Simulation summary

Task: estimate the rev-vdW-DF2 result for BCl₃ adsorbed on the clean Ru(101̄0) surface (undissociated, 1.09 molecules/nm²) (remark: the same calculation in r2SCAN+rVV10 missed its lab check; at best metastable, as a reacted form is lower in r2SCAN+rVV10).
Answer: adsorbate binding energy Eb (more negative = stronger binding) -2.29 eV

Q: What does rev-vdW-DF2 give for O₂ on Rh(111) with 2.5 Me-amd nm⁻² preadsorbed (1.57 nm² cell, Me-amd: N,N'-dimethylacetamidinate) (remark: this method missed its lab check on clean surfaces)?
A: The adsorption energy ΔE_ads (exothermic negative) is -2.00 eV.

Task: estimate the RPBE-D3//r2SCAN+rVV10 result for trisilylamine adsorbed on fluorinated anatase TiO2(101), with 5.2 terminal F and 5.2 bridging F per nm² (undissociated, 0.86 molecules/nm²) (remark: not checked against measurements; the gap nearly closes, so it's sensitive to the cell and method; at best metastable, as a reacted form is lower in r2SCAN+rVV10).
Answer: adsorbate binding energy Eb (more negative = stronger binding) -0.43 eV

Task: estimate the RPBE//rev-vdW-DF2 result for CH₃CH₂I* on F-precovered Mo(110), 10.7 F nm⁻² (cell cross-section 1.12 nm^2) (remark: the same calculation in rev-vdW-DF2 missed its lab check on clean surfaces; the layer has a lower arrangement that the search missed).
Answer: adsorption energy ΔE_ads (exothermic negative) -0.06 eV and E_ads − E_ads(clean surface), positive if weaker 0.50 eV

Task: estimate the rev-vdW-DF2 result for hexafluoro-1,3-butadiene adsorbed on clean Cu(100) (undissociated, 0.99 molecules/nm²) (remark: the same calculation in r2SCAN+rVV10 missed its lab check).
Answer: adsorbate binding energy Eb (more negative = stronger binding) -0.69 eV

Task: estimate the rev-vdW-DF2 result for Al(C₂H₅)₃ adsorbed on Al/Sc-terminated Al₃Sc(111) precovered with 2.5 Me-amd per nm² (2.03 nm² cell, Me-amd: N,N'-dimethylacetamidinate) (remark: this method missed its lab check on clean surfaces; the layer rearranges into a higher form than its reference, and a lower one may exist).
Answer: adsorption energy ΔE_ads (exothermic negative) -0.79 eV

Q: What does rev-vdW-DF2//r2SCAN+rVV10 give for adsorbed SF₄ on a bare monoclinic HfO₂ (1̄11) surface (undissociated, 0.76 molecules/nm²) (remark: not checked against measurements; at best metastable, as a reacted form is lower in r2SCAN+rVV10)?
A: The adsorbate binding energy Eb (more negative = stronger binding) is -0.81 eV.

Task: estimate the ωB97M-V//r2SCAN+rVV10 result for N₂H₄ on fluorinated rutile SnO₂(110) (4.7 terminal F and 4.7 bridging F per nm²) (undissociated, 0.78 molecules/nm²) (remark: not checked against measurements; depends on the slab's thickness).
Answer: adsorbate binding energy Eb (more negative = stronger binding) -1.41 eV

Task: estimate the rev-vdW-DF2 result for H₂ on Al/Ir-terminated IrAl(110) in the presence of preadsorbed iodine (4.9 × 10¹⁴ atoms/cm²) (cell cross-section 1.02 nm^2) (remark: this method missed its lab check on clean surfaces; it may split as it lands).
Answer: adsorption energy ΔE_ads (exothermic negative) -0.07 eV and E_ads − E_ads(clean surface), positive if weaker -0.03 eV

Q: What does rev-vdW-DF2 give for MoCl₅ adsorbed on the clean Ti(0001) surface (undissociated, 0.84 molecules/nm²) (remark: the same calculation in r2SCAN+rVV10 missed its lab check; the program warned about an electronic state; at best metastable, as a reacted form is lower in r2SCAN+rVV10)?
A: The adsorbate binding energy Eb (more negative = stronger binding) is -8.90 eV.

Q: What does rev-vdW-DF2 give for Si3H8 adsorbed on Si-terminated tetragonal MoSi2(112) precovered with 1.8 C6H6 per nm² (1.65 nm² cell) (remark: this method missed its lab check on clean surfaces)?
A: The adsorption energy ΔE_ads (exothermic negative) is -0.68 eV.

Q: What does r2SCAN+rVV10//rev-vdW-DF2 give for Ti(N(CH3)2)2Cl2 adsorbed on Si-terminated C54-TiSi2(111) precovered with 13.9 H per nm² (cell cross-section 1.36 nm^2) (remark: the same calculation in rev-vdW-DF2 missed its lab check on clean surfaces; the surface itself rearranges; may include a further rebuilding of the surface)?
A: The adsorption energy ΔE_ads (exothermic negative) is -0.69 eV.